{"formula": "Rh", "sg": "Fm-3m", "case": "cleavage through a sheet of Se on Rh sites in the (111) plane, 4.0 Se per nm² or 1 per 4 primitive cells of the plane, neutral cell, cut between atomic planes 2.19 Å apart, with Se in the crystal before cleaving", "xc": "r2SCAN", "remark": "r2SCAN probably overstates the clean faces' magnetism", "q_Bader(Se) [e]": 0.01, "minimum Se-Rh distance [angstrom]": 2.472, "length increase ΔL perpendicular to the sheet [angstrom]": 0.10}